Formula  Space group  Functional  Result
KBrI2  P63/mmc, no. 194  r2SCAN  ρ 2.661 g/cm3; mean nearest-neighbor separation 2.960 angstrom; lattice constant a 5.629 angstrom; lattice parameter c 16.96 angstrom; average first-shell bond length around the I site 2.757 angstrom
BaLaZn2Ge2  P-3m1, no. 164  vdW-DF  N(E) within ~0.2 eV of EF 0.500 states/eV per atom
Ga2Al2As3Sb  C2, no. 5  r2SCAN  hole effective mass (harmonic mean over directions) 0.180 mₑ
Lu3InS6  R3, no. 146  SevenNet-0 (machine-learned potential)  heat of formation -1.66 eV atom⁻¹